Simulation summary

crystal, space group, system, measured, functional, result
WSnO5, Pmc21, "(100) biaxial strain, ε = +3%", -, PBEsol, length of lattice vector a 3.553 Å; b-axis length 5.342 Å; unit-cell edge length c 12.93 Å; crystallographic density D_x 5.178 g cm⁻³; avg. NN distance r_NN 1.862 Å; distance from oxygen to the furthest atom in its first coordination sphere 2.051 Å
Sn3CoMn2O9, C2/c, -, -, PBE+U, "length of lattice vector a 5.600 Å; b-axis length 10.92 Å; unit-cell edge length c 13.21 Å; ∠(a, c) of the conventional cell 97.70 °"
Sn2AlLiO6, Pmm2, -, -, PBE, length of lattice vector a 3.324 Å; b-axis length 9.544 Å; unit-cell edge length c 3.972 Å; crystallographic density D_x 4.841 g cm⁻³; avg. NN distance r_NN 1.967 Å
MnBaSb2, I4/mmm, -, "a = 4.53, c = 24.34 Å (D023)", PBEsol, length of lattice vector a 4.373 Å; unit-cell edge length c 24.03 Å; crystallographic density D_x 6.299 g cm⁻³; avg. NN distance r_NN 2.996 Å